{"compound": "InGa3BSb5", "space_group": "R3m, #160", "method": "MACE-MPA-0 (machine-learned potential)", "formation energy from the elements [eV per atom]": 0.07}
{"compound": "α-GeTe", "space_group": "R3m", "system": "-0.5% uniaxial strain along [1-100]", "method": "MN12-SX", "calculated E_g (direct) [eV]": 1.718}